DFT results

We ran r2SCAN on the Hf–Al complex (Hf_Y–Al_Y) in cubic yttrium oxide (charge +1, C1 symmetry) (remark: the structure may be metastable in r2SCAN) and found that its mean distance from Al to 3 O neighbours (for the defect's Al) is 1.830 Å and its net spin moment is 0 μB. We ran PBEsol at r2SCAN's lattice on Al on Si's site next to a vacancy of O in HfSiO4 in I41/amd (charge 0, Cs symmetry) and found that its mean distance from Al to 3 O neighbours (for the defect's Al) is 1.728 Å. When Al on Si's site next to interstitial K in α-quartz SiO2 in P3221 (charge 0, C1 symmetry) is calculated with HSE06 at r2SCAN's lattice, the mean distance from Al to 3 O neighbours (for the defect's Al) is 1.723 Å.